Crystal & Space group & System & Theory & Ionisation energy [eV] \\
\hline
AcZnPO & P4/nmm & (100) surface, 10.2 Å film & mBEEF & 4.08 \\
Al$_2$PAs (100) surface & #29 & film 3.4 angstroms in thickness & mTASK & 6.01 \\
BaBi2F12 & P-1 & sheet, 2 layers & HSE06+D3(BJ) & 12.26 \\
RbKMgH$_4$ (100) surface & #107 & film 6.1 angstroms in thickness & DFT (LDA) & 3.31 \\
Sb$_6$SeTe$_8$ & #12 & isolated sheet, layer count 1 & r2SCAN+rVV10 & 5.07 \\
LiBaP (11$\bar{2}$0) surface & #194 & film 6.7 angstroms in thickness & vdW-DF3-opt2 & 3.29 \\
monoclinic AlNbO$_4$ (110) surface & - & film 3.6 angstroms in thickness & DFT-PBEsol & 7.34 \\
MgVO$_3$ (010) surface & #63 & film 5.1 angstroms in thickness & DFT-r2SCAN & 5.09 \\